DFT results

[optB88-vdW] Li4CaP2 [R-3m]: formation energy = -0.95 eV/atom
[r²SCAN] HfTi2Fe2OsAl6 [Cm]: formation energy = -0.36 eV/atom
[PBEsol] Ge₂Pt₆S [P-62m]: formation energy = -0.17 eV/atom
[LDA] As₂Ba₃ [P-3m1]: formation energy = -1.08 eV/atom
[MACE-MPA-0 (machine-learned potential)] OSc₂ [P-3m1]: formation energy = -2.07 eV/atom
[PET-MAD-S 1.6+D3(BJ) (machine-learned potential)] Ge3S5Se [Cm]: formation energy = -0.34 eV/atom
[r²SCAN+SOC] HfTi2InB [P4/mmm]: formation energy = -0.46 eV/atom
[LDA] BaHfO₈P₂ [P-3m1]: formation energy = -3.15 eV/atom
[PET-OMAD-S (machine-learned potential)] ordered Zr₀.₅Ti₀.₅CuSi₂ [P4mm]: formation energy = -0.57 eV/atom
[PBEsol] ordered W₀.₅Mo₀.₅Si₀.₅Ge₁.₅ [Amm2]: formation energy = -0.22 eV/atom
[PET-OMat-S (machine-learned potential)] Ga₂InN₆Sc₂Y [Cm]: formation energy = -0.88 eV/atom
[r²SCAN] As₂Li₂PbSr [P-3m1]: formation energy = -0.82 eV/atom
[r²SCAN+SOC] WTaRh6 [P-6m2]: formation energy = -0.45 eV/atom
[r²SCAN] TaMoAs2 [Imm2]: formation energy = -0.43 eV/atom
[r²SCAN] MgSc2SiO6 [R3]: formation energy = -3.35 eV/atom
[TM] NaPbIrH6 [P3m1]: formation energy = -0.11 eV/atom